First-principles data

Crystal; Symmetry; Functional; Result
Y4GeBiSe2; P2/m; r2SCAN+rVV10; "nearest-neighbour Y–Ge distance 2.88 Å; nearest-neighbour Y–Se distance 2.91 Å; nearest-neighbour Y–Bi distance 3.02 Å"
PuNaRb2Br6; P21/c; r2SCAN+rVV10; "nearest-neighbour Pu–Br distance 2.86 Å; nearest-neighbour Na–Br distance 2.88 Å; nearest-neighbour Rb–Br distance 3.42 Å"
CrAlSe3; Pnma; DFT-r2SCAN; "nearest-neighbour Al–Se distance 2.36 Å; nearest-neighbour Cr–Se distance 2.56 Å"
UK2RbF6; R3; r2SCAN+U; "nearest-neighbour U–F distance 2.33 Å; nearest-neighbour K–F distance 2.59 Å; nearest-neighbour Rb–F distance 2.76 Å"
Mo3InLiK2O12; P21; DFT-r2SCAN; "nearest-neighbour Mo–O distance 1.73 Å; nearest-neighbour Li–O distance 2.00 Å; nearest-neighbour In–O distance 2.13 Å; nearest-neighbour K–O distance 2.66 Å"
NiLaBaSe3; Cmcm; r2SCAN+rVV10; "nearest-neighbour Ni–Se distance 2.45 Å; nearest-neighbour La–Se distance 2.94 Å; nearest-neighbour Ba–Se distance 3.28 Å"
C4H8F2O6Pb2S2; C2/c; r2SCAN+rVV10; "nearest-neighbour H–C distance 1.09 Å; nearest-neighbour O–S distance 1.47 Å; nearest-neighbour Pb–F distance 2.47 Å"
PdBa4; P2/m; r2SCAN+rVV10; nearest-neighbour Ba–Pd distance 3.11 Å
Pd6CrSc; P4/mmm; DFT-r2SCAN; "nearest-neighbour Cr–Pd distance 2.77 Å; shortest Pd–Pd distance 2.77 Å; nearest-neighbour Sc–Pd distance 2.78 Å"
RbLuCdTe3; Cmcm; r2SCAN+rVV10; "nearest-neighbour Cd–Te distance 2.78 Å; nearest-neighbour Lu–Te distance 3.06 Å; nearest-neighbour Rb–Te distance 3.66 Å"
FrAgCl4; C2/c; r2SCAN+rVV10; "nearest-neighbour Ag–Cl distance 2.31 Å; nearest-neighbour Fr–Cl distance 3.55 Å"
RbTlNpBr6; P-31c; r2SCAN+U; "nearest-neighbour Np–Br distance 2.78 Å; nearest-neighbour Tl–Br distance 3.35 Å; nearest-neighbour Rb–Br distance 3.44 Å"
PtP4F12; I-43m; r2SCAN+rVV10; "nearest-neighbour P–F distance 1.56 Å; nearest-neighbour Pt–P distance 2.22 Å"
Ba3CeSe7; Imm2; r2SCAN+rVV10; "shortest Se–Se distance 2.37 Å; nearest-neighbour Ce–Se distance 2.90 Å; nearest-neighbour Ba–Se distance 3.27 Å"
Cu6TaTi2; P6/mmm; DFT-r2SCAN; "shortest Cu–Cu distance 2.42 Å; shortest Ta–Ta distance 2.56 Å; shortest Ti–Ti distance 2.56 Å"
U3AgK2S8; Cm; r2SCAN+rVV10; "nearest-neighbour Ag–S distance 2.57 Å; nearest-neighbour U–S distance 2.64 Å; nearest-neighbour K–S distance 3.13 Å"
BeRb4H6; Cm; DFT-r2SCAN; "nearest-neighbour Be–H distance 1.46 Å; nearest-neighbour Rb–H distance 2.68 Å"
PdAg3Au2; P6/mmm; DFT-r2SCAN; "nearest-neighbour Pd–Ag distance 2.66 Å; shortest Au–Au distance 2.77 Å"
Zn2MnH5; Imm2; DFT-r2SCAN; "nearest-neighbour Mn–H distance 1.62 Å; nearest-neighbour Zn–H distance 1.83 Å"
PuMgBe2H8; P-3; DFT-r2SCAN; "nearest-neighbour Be–H distance 1.42 Å; nearest-neighbour Mg–H distance 1.91 Å; nearest-neighbour Pu–H distance 2.47 Å"
AgZr2C; R-3m; DFT-r2SCAN; "nearest-neighbour Zr–C distance 2.30 Å; nearest-neighbour Zr–Ag distance 3.05 Å"
In2Ti6Si2O49P12; R-3; DFT-r2SCAN; "nearest-neighbour P–O distance 1.50 Å; nearest-neighbour Si–O distance 1.60 Å; nearest-neighbour Ti–O distance 1.83 Å; nearest-neighbour In–O distance 2.08 Å"
In5RhPa; P4/mmm; DFT-r2SCAN; "nearest-neighbour Rh–In distance 2.76 Å; shortest In–In distance 2.94 Å; nearest-neighbour Pa–In distance 3.24 Å"
MnK6S4; P63mc; r2SCAN+rVV10; "nearest-neighbour Mn–S distance 2.45 Å; nearest-neighbour K–S distance 3.11 Å"